InGaZnO4 in the amorphous phase, O atom (bonded to 1 In, 1 Ga and 1 Zn; to 1 In, 2 Ga and 1 Zn without the defect; 2.78 Å from the defect) at an O vacancy holding one H (charge -1; as H on metal; the missing O was bonded to 3 In and 1 Ga; nearest metals In at 2.1 Å, In at 2.3 Å, Ga at 2.4 Å, In at 2.6 Å and Ga at 3.7 Å); HSE06 on r2SCAN geometries (remark: such values missed their lab check; a learned potential made the glass; metals trap two of the electrons, and in HSE06 such forms are almost never as stable as charge +1); C_Q(¹⁷O): 4.56 MHz